{"formula": "Y2O2Te", "sg": "P-3m1", "xc": "r²SCAN", "energy of formation [eV/atom]": -3.17}
{"formula": "CsAgTe", "sg": "Pmma", "xc": "r²SCAN", "net moment [μB/atom]": 0.00}
{"formula": "Rh7PdZn6Te", "sg": "P4mm", "xc": "r²SCAN", "bulk modulus [GPa]": 178}
{"formula": "Li8HfO6", "sg": "R-3", "xc": "HSE", "theoretical band gap [eV]": 7.14}
{"formula": "AlWO4", "sg": "C2/m", "case": "(20-1) surface, slab: large", "xc": "the study of adsorption in HSE06 (starting from r²SCAN's structures)", "adsorption energy of CO by HSE06 [eV]": -0.51}
{"formula": "nitronium nitrate (N2O5)", "xc": "evGW0 from r²SCAN", "least direct gap by evGW0 [eV]": 6.29}
{"formula": "K33OF31", "sg": "R3m", "xc": "r²SCAN+rVV10", "volume [Å³/atom]": 18.7}
{"formula": "Cu2GeO3", "sg": "Cc", "xc": "r²SCAN", "theoretical band gap [eV]": 0.34}
{"formula": "TaB", "sg": "I4_1/amd", "case": "slab: large", "xc": "r²SCAN", "remark": "−1.45 eV on another face", "adsorption energy of N by r2SCAN [eV]": -2.09}
{"formula": "La4NiAu3Pb4", "sg": "P-43m", "xc": "r²SCAN", "energy of formation [eV/atom]": -0.77}
{"formula": "LiPt5Cu3", "sg": "P-3m1", "xc": "r²SCAN", "shear modulus [GPa]": 79, "Young's modulus [GPa]": 211}
{"formula": "η-Mo6Ni6C", "xc": "r²SCAN", "energy of formation [eV/atom]": -0.08}